First-principles data

a-HfO$_{2}$ slab with 6.7 surface OH per nm², reaction Hf(NMe2)4 → HfC8H24N4(H)* (in which the surface's O-H bond parts, with what it took from the surface in brackets; Hf(NMe2)4 = tetrakis(dimethylamido)hafnium) at a full inhibitor layer of trimethoxy(propyl)silane (bound by Si(nPr)(OMe)3 + H* → SiC5H13O2* + CH4O; 2.5 per nm²), 1.19 nm² of surface per supercell by optB88-vdW//r²SCAN+rVV10 (remark: not checked against measurements; an unconfirmed saddle; one patch of a glass that a learned potential made) -> transition-state energy relative to the separated reactants 0.25 eV, surface reaction barrier starting from the adsorbed state 1.17 eV, shift of the transition-state energy by the inhibitor, inhibited less uninhibited surface, each at its best site 2.53 eV
clean W(110), reaction Mo(CO)6 → Mo(CO)5* + CO* at a full inhibitor layer of hexafluoroacetylacetone (enol) (bound by Hhfac → C5HO2F6* + ½ H2; 2.0 per nm²), 1.48 nm² of surface per supercell by optB88-vdW//r²SCAN+rVV10 (remark: not checked against measurements; the inhibitors move aside, over an unknown barrier; the top may be a constrained point on the way into the layer) -> transition-state energy relative to the separated reactants 0.15 eV, shift of the transition-state energy by the inhibitor, inhibited less uninhibited surface, each at its best site 4.65 eV
clean Ru(0001), reaction Ru(EtCp)2 → C14H17Ru* + H* (by C-H scission; Ru(EtCp)2 = bis(ethylcyclopentadienyl)ruthenium) at a full inhibitor layer of methanethiol (bound by MeSH → CH3S* + ½ H2; 6.3 per nm²), 1.57 nm² of surface per supercell by r²SCAN+rVV10 (remark: not checked against measurements; a spectator ligand has slipped on or left its metal; the inhibitors move aside, over an unknown barrier) -> transition-state energy relative to the separated reactants 2.75 eV, surface reaction barrier starting from the adsorbed state 3.43 eV, shift of the transition-state energy by the inhibitor, inhibited less uninhibited surface, each at its best site 5.04 eV, energy of the adsorbed products relative to the separated reactants 2.48 eV
a-SiO$_{2}$ slab with 4.1 surface OH per nm², reaction O-H* + Ru(tmm)(CO)3 → O-Ru(CO)3(tmm·H)* (Ru(tmm)(CO)3 = tricarbonyl(trimethylenemethane)ruthenium) at a full inhibitor layer of 1,2,4-triazole (bound by triazole + OH* → C2H2N3* + H2O; 3.4 per nm²), 1.45 nm² of surface per supercell by r²SCAN+rVV10 (remark: not checked against measurements; an unconfirmed saddle; one patch of a glass that a learned potential made; the slab has a lower form) -> transition-state energy relative to the separated reactants 1.61 eV, surface reaction barrier starting from the adsorbed state 2.21 eV, shift of the transition-state energy by the inhibitor, inhibited less uninhibited surface, each at its best site 1.44 eV
hydroxylated monoclinic ZrO$_{2}$($\bar{1}$11) with 4.5 bridging OH nm⁻², reaction O-H* + HfCp(OMe)3 → O-Hf(C5H5)(OMe)2* + MeOH (HfCp(OMe)3 = (cyclopentadienyl)trimethoxohafnium), 1.33 nm² of surface per supercell by HSE06-D3(BJ)//r²SCAN+rVV10 (remark: r2SCAN+rVV10 missed its lab check on barriers; a lower path may exist) -> transition-state energy relative to the separated reactants -2.64 eV
pristine (100) surface of TiN, reaction [C2H3O2]* + Ru(PhEt)(Et-chd) → [C2H3O2]Ru(PhEt)* + Et-chd (Ru(PhEt)(Et-chd) = (1-ethyl-1,4-cyclohexadiene)(ethylbenzene)ruthenium) at a full inhibitor layer of acetic acid (bound by AcOH → C2H3O2* + ½ H2; 5.6 per nm²), 1.78 nm² of surface per supercell by rev-vdW-DF2//r²SCAN+rVV10 (remark: not checked against measurements; from a constrained structure, not a true saddle) -> transition-state energy relative to the separated reactants 4.87 eV
a-Al$_{2}$O$_{3}$ slab with 7.2 surface OH per nm², reaction O-H* + MoO2Cl2 → O-MoO2Cl* + HCl at a full inhibitor layer of hexamethyldisilazane (bound by SiMe3(NHSiMe3) + H* → SiC3H9* + SiC3H11N; 2.7 per nm²), less one molecule per cell,, 1.11 nm² of surface per supercell by ωB97M-V//r²SCAN+rVV10 (remark: not checked against measurements; one patch of a glass that a learned potential made; the slab has a lower form) -> transition-state energy relative to the separated reactants 0.04 eV, surface reaction barrier starting from the adsorbed state 1.30 eV, energy of the adsorbed products relative to the separated reactants -0.67 eV, reaction energy from the separated reactants to the separated products -0.31 eV
bare Mo(110), reaction [C5H7O2]* + MoCp2H2 → H* + [C5H7O2]MoH(C5H5)2* (MoCp2H2 = bis(cyclopentadienyl)dihydridomolybdenum) at a full inhibitor layer of acetylacetone (enol) (bound by Hacac → C5H7O2* + ½ H2; 3.3 per nm²), less one molecule per cell,, 1.54 nm² cell by rev-vdW-DF2//r²SCAN+rVV10 (remark: not checked against measurements; from a constrained structure, not a true saddle) -> transition-state energy relative to the separated reactants 4.46 eV, surface reaction barrier starting from the adsorbed state 5.15 eV
amorphous Si$_{3}$N$_{4}$ with surface densities of 4.3 NH$_{2}$ and 4.3 NH per nm², reaction [C2F3O2]* + MoCl5 → Cl* + [C2F3O2]MoCl4 at a full inhibitor layer of CF3COOH (bound by CF3COOH + NH2* → C2O2F3* + NH3; 3.4 per nm²), less one molecule per cell,, 1.16 nm² of surface per supercell by r²SCAN+rVV10 (remark: not checked against measurements; its edge-sharing tetrahedra may be unusually reactive; one patch of a glass that a learned potential made; the slab has a lower form) -> transition-state energy relative to the separated reactants 1.42 eV, surface reaction barrier starting from the adsorbed state 2.53 eV, energy of the adsorbed products relative to the separated reactants -0.29 eV, reaction energy from the separated reactants to the separated products 0.25 eV
clean Cu(111), reaction Ru(EtCp)2 → Ru(EtCp)* + EtCp* (Ru(EtCp)2 = bis(ethylcyclopentadienyl)ruthenium) at a full inhibitor layer of aniline (bound by aniline → C6H6N* + ½ H2; 5.4 per nm²), 1.48 nm² of surface per supercell by optB88-vdW//r²SCAN+rVV10 (remark: not checked against measurements; a surface atom is drawn up, over an unknown barrier; from a constrained structure, not a true saddle) -> transition-state energy relative to the separated reactants 2.79 eV, surface reaction barrier starting from the adsorbed state 3.42 eV, shift of the transition-state energy by the inhibitor, inhibited less uninhibited surface, each at its best site 3.02 eV
clean Co(0001), reaction [C2H5O]* + MoO2Cl2 → Cl* + [C2H5O]MoO2Cl* at a full inhibitor layer of ethanol (bound by EtOH → C2H5O* + ½ H2; 5.4 per nm²), less one molecule per cell,, 1.47 nm² of surface per supercell by rev-vdW-DF2//r²SCAN+rVV10 (remark: not checked against measurements; a lower path may exist; the reference layer relaxed to a lower form; the top may be a constrained point on the way into the layer) -> transition-state energy relative to the separated reactants -0.15 eV